Calculated properties

Crystal  Case  Method  Remark  Result
the reaction Ir(acac)(CO)2* → Ir(acac)(CO)* + CO* on Ir(211) precovered with 4.4 Al per nm²  1.82 nm² cell, acac: acetylacetonate  harmonic transition-state theory on RPBE//rev-vdW-DF2  an adsorbed state may be short-lived; only an estimate, as no saddle converged; may be too fast, as any rise to the separated fragments isn't counted  decadic logarithm of the forward rate coefficient in s⁻¹ at 200 °C -1.2; decadic logarithm of the forward rate coefficient in s⁻¹ at 300 °C 1.0; decadic logarithm of the forward rate coefficient in s⁻¹ at 400 °C 2.6
H2O(a) → OH(a) + H(a) on Ru(10-15) precovered with 1.2 2,3-dimethylbutadiene/nm²  1.69 nm² cell, dmbd: 2,3-dimethylbutadiene  harmonic transition-state theory on optB88-vdW//rev-vdW-DF2  the same calculation in rev-vdW-DF2 missed its lab check on clean surfaces' barriers  decadic logarithm of the forward rate coefficient in s⁻¹ at 200 °C 9.0; decadic logarithm of the forward rate coefficient in s⁻¹ at 300 °C 9.6; decadic logarithm of the forward rate coefficient in s⁻¹ at 400 °C 10.1; log₁₀(k_−1/s⁻¹), reverse step, per site with θ = 1 for each reacting adsorbate, T = 300 °C 0.7